Calculated properties

According to r2SCAN, Li<sub>5</sub>Pd<sub>4</sub>Pt [P4/m] has a ΔH<sub>f</sub> of -0.41 eV atom⁻¹.
At the r²SCAN+rVV10 level, BaCaSi [F-43m] shows a ΔH<sub>f</sub> of -0.42 eV atom⁻¹.
According to HSE06, FeF<sub>4</sub> (iron tetrafluoride) [I4<sub>1</sub>/a] has a ΔH<sub>f</sub> of -2.07 eV atom⁻¹.
According to r2SCAN, ZnTaO<sub>3</sub> [P-1] has a ΔH<sub>f</sub> of -2.39 eV atom⁻¹.
According to r²SCAN+rVV10, trigonal RbK2Bi2InS6 [P-3m1] has a ΔH<sub>f</sub> of -1.00 eV atom⁻¹.
According to r2SCAN, CaSc<sub>3</sub>O<sub>4</sub> [R-3m] has a ΔH<sub>f</sub> of -3.13 eV atom⁻¹.
According to r2SCAN, Ba<sub>5</sub>Sr<sub>2</sub>La<sub>6</sub>Mg<sub>16</sub>Au<sub>18</sub>Te<sub>13</sub> [P4/mmm] has a ΔH<sub>f</sub> of -1.16 eV atom⁻¹.
At the r²SCAN+U level, Tl<sub>3</sub>MoF<sub>6</sub> [C2/m] shows a ΔH<sub>f</sub> of -2.31 eV atom⁻¹.
At the r2SCAN level, Cs2GeCl3F [Pnma] shows a ΔH<sub>f</sub> of -1.99 eV atom⁻¹.
According to r²SCAN+rVV10, Sr<sub>11</sub>O<sub>9</sub> [R-3m] has a ΔH<sub>f</sub> of -2.69 eV atom⁻¹.
According to r²SCAN+rVV10, CsGe [C2/c] has a ΔH<sub>f</sub> of -0.33 eV atom⁻¹.
According to r²SCAN+rVV10, As<sub>2</sub>SeS<sub>2</sub> [C2/c] has a ΔH<sub>f</sub> of -0.14 eV atom⁻¹.
According to r2SCAN, Nb<sub>6</sub>Bi [Cmcm] (without spin polarization) has a ΔH<sub>f</sub> of 0.00 eV atom⁻¹.
According to r2SCAN, Li<sub>2</sub>Ni<sub>6</sub>RhH<sub>9</sub> [P-31m] has a ΔH<sub>f</sub> of -0.14 eV atom⁻¹.
According to r2SCAN, Hf<sub>2</sub>ReB<sub>2</sub> [P4/mbm] has a ΔH<sub>f</sub> of -0.82 eV atom⁻¹.
At the r2SCAN level, Nb<sub>5</sub>MoGa<sub>2</sub> [P-4m2] shows a ΔH<sub>f</sub> of -0.23 eV atom⁻¹.